Computed values

Compound  Space group  System  Theory  Remark  Electron effective mass [m_0]  experiment
Cd4SSeTe2  Pm  -  revPBE+D3(BJ)  doubtful: the gap is so narrow that the bands may be inverted  0.06  -
orthorhombic MgScYO₄  Aem2  under an applied pressure of 12 GPa  PBE  -  1.12  -
orthorhombic TiSn₂SiO₈  Cmm2  -  r2SCAN  -  1.51  -
Mg5Zn3S4Se4  Cm  on the lattice of Cd5Zn3S4Se4  r2SCAN  -  0.21  -
tetragonal CsKY₂Cd₂N₄  I4̄2m  (001) biaxial strain, ε = +1.6%  r2SCAN+rVV10  -  0.25  -
Ge2SiN4  Pm  -1% uniaxial strain along [010]  PBE+D3(BJ)  -  0.36  -
TiSi4C5  R3m  at 6 GPa  r2SCAN  -  1.02  -
Ga4PAs3  Pc  +1% biaxial strain in the (010) plane  PBEsol  -  0.04  GaP0.25As0.75 (alloy, F-43m): electron mass = 0.15 m_e (5.7e+18 carriers per cm³, 300 K, n-type, reflectivity and Faraday rotation)
orthorhombic In₂B₄N₃P₃  Amm2  -  PBE+D3(BJ)  doubtful  0.49  -
cubic CsPbF₃  -  under an applied pressure of 2 GPa  PBE  -  0.43  -
In3Al2GaP3As3  Cm  -1% uniaxial strain along [001]  GLLB-SC  -  0.11  -
trigonal Sc₄AlBN₆  P3m1  with the lattice vectors of Ga₄AlBN₆  r2SCAN  doubtful  1.16  -
monoclinic Sn₃GeSi₂N₈  Pm  (001) biaxial strain, ε = +2%  PBEsol  -  0.24  -
monoclinic ZrSi₃O₈  C2  -  r2SCAN+rVV10  -  0.65  -
InB2N3  Fmm2  -  rev-vdW-DF2  -  0.41  -
ilmenite-type MgGeO₃  R3̄  uniaxial [112̄0] strain of -0.75%  LDA  -  0.36  -